Simulation summary

AlCu6Ni (R-3m) by EAM (force field) -> atomic volume 13 Å3/atom
HfO6Pb2Zr (Pm) by DFT-LDA -> orientationally averaged effective hole mass (harmonic average) 0.573 m_e
ClLi (P63mc) by SCAN -> formation energy -2.1 eV per atom; vs measured: ClLi (cubic, Fm-3m): formation enthalpy = -408.8 kJ/mol, or -2.118 eV/atom (298 K)
Hg2STe (R3m) by optB88-vdW -> electronic density of states near the Fermi level (within about 0.2 eV) 0.089 states/eV per atom